1. As occupying a single Ru vacancy in CsCl-type RuSi, 0.2 Å below the mixed Ru–Si termination of the (110) surface, As relaxes off the site: r2SCAN+rVV10 on rescaled rev-vdW-DF2 geometries (remark: the same calculation in rev-vdW-DF2 missed its lab check on pure metals; metastable, as the impurity lies lower away from the site) ΔE_sub (As from AsH3(g) − 3/2 H2(g), Ru to Ru(s)) 0.87 eV, ΔE_seg (this site minus the equivalent site at 4.2 Å depth) -3.56 eV
2. F in place of one Si atom 4.6 Å below the Si/Ti-terminated C54-TiSi2(131) surface, axes a < b < c: BEEF-vdW on rescaled rev-vdW-DF2 geometries (remark: the same calculation in rev-vdW-DF2 missed its lab check on pure metals) incorporation energy of F in place of Si (F supplied by gaseous HF minus ½ H2, displaced atom going to crystalline Si) 2.07 eV
3. substitutional Mg at the Ti site 4.0 Å below the Al-terminated Al3Ti(110) surface: r2SCAN+rVV10 on rescaled rev-vdW-DF2 geometries (remark: the same calculation in rev-vdW-DF2 missed its lab check on pure metals) substitutional energy of Mg at the Ti site (μ_Mg and μ_Ti from the pure solids) 1.66 eV
4. Ru_Ni in NiSi(010) (Ni/Si-terminated, site depth 3.3 Å), axes b < a < c: BEEF-vdW on rescaled rev-vdW-DF2 geometries (remark: the same calculation in rev-vdW-DF2 missed its lab check on pure metals) incorporation energy of Ru in place of Ni with respect to crystalline Ru and ferromagnetic crystalline Ni 0.01 eV, ΔE_seg (this site minus the equivalent site at 5.0 Å depth) -0.02 eV
5. single tantalum solute atom on a substitutional site 1.8 Å below the (100) surface of copper: rev-vdW-DF2 (remark: this method missed its lab check on pure metals) substitutional energy of Ta at the Cu site (μ_Ta and μ_Cu from the pure solids) 1.01 eV, ΔE_seg (this site minus the equivalent site at 5.4 Å depth) -0.07 eV
6. Ti in place of one Si atom in the top plane of the Mo/Si-terminated tetragonal MoSi2(110) surface: r2SCAN+rVV10 on rescaled rev-vdW-DF2 geometries (remark: the same calculation in rev-vdW-DF2 missed its lab check on pure metals) substitutional energy of Ti at the Si site (μ_Ti and μ_Si from the pure solids) -0.39 eV, ΔE_seg (this site minus the equivalent site at 4.5 Å depth) -1.24 eV
7. In in place of one Ir atom 3.8 Å below the Ir(100) surface: RPBE on rescaled rev-vdW-DF2 geometries (remark: the same calculation in rev-vdW-DF2 missed its lab check on pure metals; the real surface reconstructs, unlike this one) ΔE_sub (In from InH3(g) − 3/2 H2(g), Ir to Ir(s)) -0.98 eV
8. Zr-doped Rh(111) (one substitutional Zr in the topmost layer): rev-vdW-DF2 (remark: this method missed its lab check on pure metals) substitutional energy of Zr at the Rh site (μ_Zr and μ_Rh from the pure solids) -2.56 eV, ΔE_seg (this site minus the equivalent site at 4.3 Å depth) -0.44 eV